| Crystal | Space group | Case | Theory | Remark | Result |
|---|---|---|---|---|---|
| tetragonal ordered PbSnSe0.5S1.5 | #139 | - | r2SCAN | - | formation energy per atom -0.53 eV atom⁻¹ |
| monoclinic HfSe3 | #11 | +1.5% uniaxial strain along [010] | HSE06+D3 | - | atomic volume 23.9 Å3/atom |
| rhombohedral NaAg2AlCl6 | #146 | +2.4% biaxial strain in the (10-10) plane, other dimensions held | r2SCAN | - | CBM effective mass 0.37 m₀ |
| Ta2V2CrRh | Pm | - | PBEsol | - | density of states within about 0.4 eV of the Fermi energy 0.782 states/eV per atom |
| monoclinic ordered WVS2.5Te1.5 | #6 | - | r2SCAN | - | density of states within about 0.4 eV of the Fermi energy 0.502 states/eV per atom |
| monoclinic ordered La4BiTe2Se0.5S0.5 | #12 | - | r2SCAN | - | mass density 6.734 g cm⁻³; ⟨d_NN⟩ 3.129 Å; lattice parameter a 15.73 Å; lattice parameter b 9.050 Å; unit-cell parameter c 9.120 Å; β angle of the conventional unit cell 125.2 degrees |
| orthorhombic ordered GeSe0.5Te0.5 | #31 | +2.4% biaxial strain in the (010) plane, other dimensions held | GLLB-SC | doubtful | CBM effective mass 0.27 m₀ |
| Ti2MoSe2Te4 | P3m1 | - | rVV10 | - | density of states within about 0.2 eV of the Fermi energy 0.557 states/eV per atom |
| rhombohedral Mg2CoZn3 | #166 | - | MACE-MPA-0 (machine-learned potential) | - | wavenumber of the lowest-lying optical phonon at the Brillouin zone centre (negative if imaginary) 79.98 cm⁻¹ |
| orthorhombic In7Pb5 | #25 | +0.75% biaxial strain in the (001) plane | HISS | - | density of states within about 0.4 eV of the Fermi energy 0.405 states/eV per atom; mean in-plane stress σ_∥ (positive = tensile) 0.359 GPa |
| tetragonal VCrPt6 | #123 | +1.5% biaxial strain in the (001) plane | PBEsol | - | atomic volume 14.6 Å3/atom |
| tetragonal CS2 | #136 | +2.25% biaxial strain in the (001) plane, other dimensions held | rVV10 | - | E_strain 0.900 meV atom⁻¹; mean in-plane stress σ_∥ (positive = tensile) 0.303 GPa |
| Pb4GeS2Se3 | R-3m | - | r2SCAN+SOC | - | formation energy per atom -0.47 eV atom⁻¹ |
| monoclinic Cs2HfCl4Br2 | #12 | - | PBEsol | doubtful | CBM effective mass 1.86 m₀ |
| tetragonal NaLiWO4 | #82 | - | HSE06 | - | calculated direct gap E_g,dir 6.801 eV |
| Rb2CuAgHfTe4 | C222 | at 3 GPa | HSE06 | - | calculated direct gap E_g,dir 2.276 eV |